DFT results

Cu₃CSe (Pmmm, No. 47), +0.5% uniaxial strain along [100] | PBE+D3(BJ) | density of states within about 0.2 eV of the Fermi level: 0.748 states/eV per atom
AuNa₂ (I4/mcm, No. 140) | r²SCAN | density of states within about 0.2 eV of the Fermi level: 0.288 states/eV per atom
Ca2Pb3Sn3 (P-4m2) | GGA-PBEsol (remark: doubtful) | density of states within about 0.2 eV of the Fermi level: 0.424 states/eV per atom
PdNiGe₂ (Pmn2₁, No. 31), -1.5% biaxial strain in the (001) plane | r²SCAN | density of states within about 0.2 eV of the Fermi level: 0.291 states/eV per atom | energy relative to the unstrained cell: 4.780 meV/atom | mean in-plane stress, positive in tension: -3.343 GPa
GaMnPt₂ (Fm3̄m, No. 225) | r²SCAN | density of states within about 0.2 eV of the Fermi level: 0.451 states/eV per atom | mean Fermi velocity: 7.494 10⁵ m/s | spin polarisation near the Fermi level: -17.73 % | largest spin moment on one atom: 4.038 μB
ordered Ge₀.₅Sn₀.₅O (P2₁/m, No. 11), at 9 GPa | PBE+D3(BJ) | density of states within about 0.2 eV of the Fermi level: 0.065 states/eV per atom
InBP2 (P-3m1) | PBE+D3(BJ) | density of states within about 0.2 eV of the Fermi level: 0.233 states/eV per atom
Nb5CN4 (R-3m), at 6 GPa | WC | density of states within about 0.2 eV of the Fermi level: 0.414 states/eV per atom
B2 AuY (Pm3̄m, No. 221) | GGA-PBE | density of states within about 0.2 eV of the Fermi level: 0.603 states/eV per atom | mean Fermi velocity: 6.001 10⁵ m/s | shear modulus (Hill average): 32.61 GPa | Young's modulus (Hill average): 86.78 GPa | elastic constant C11: 127.0 GPa | elastic constant C12: 64.44 GPa
MoNBr (Cmmm, No. 65), at 6 GPa | GGA-PBEsol | density of states within about 0.2 eV of the Fermi level: 0.716 states/eV per atom
GeSi₃C₃Sn (P3m1, No. 156) | GGA-PBE | density of states within about 0.2 eV of the Fermi level: 0.158 states/eV per atom
InCuCo (P6₃/mmc, No. 194) | GGA-PBEsol | density of states within about 0.2 eV of the Fermi level: 0.691 states/eV per atom | spin polarisation near the Fermi level: -42.47 % | largest spin moment on one atom: 1.152 μB